At the PBEsol level, the (110) surface of TiRuO3 (space group P21/m) (10.8 Å film) shows an ionization potential of 4.90 eV.
According to r²SCAN, a (11-20)-oriented surface of InAlPSb (space group #160) (film thickness 8.4 Å) has an ionization potential of 5.12 eV.
At the r²SCAN+D3(BJ) level, a (010)-oriented surface of Ga2Al3As5 (space group #8) (film thickness 4.0 Å) shows an ionization potential of 5.72 eV.
At the PBEsol level, a (010)-oriented surface of Mg2Cd3STe4 (space group #8) (film thickness 4.5 Å) shows an ionization potential of 5.71 eV.
At the HSE06 level, a (11-20)-oriented surface of InGa3P3As (space group #160) (film thickness 4.0 Å) shows an ionization potential of 5.94 eV.
At the HSE06 level, a (110)-oriented surface of lead hafnate (space group #12) (film thickness 3.7 Å) shows an ionization potential of 6.14 eV.
At the LDA level, a (10-10)-oriented surface of Rb2LiCrI6 (space group #164) (film thickness 20.5 Å) shows an ionization potential of 5.41 eV.
Measurements on CaF2 (Fm-3m) find an ionisation energy of 11.96 eV (printed as work function, Fermi energy plus half the gap). At the HSEsol level, a (311)-oriented surface of calcium fluoride (space group #225) (film thickness 9.8 Å) shows an ionization potential of 8.96 eV.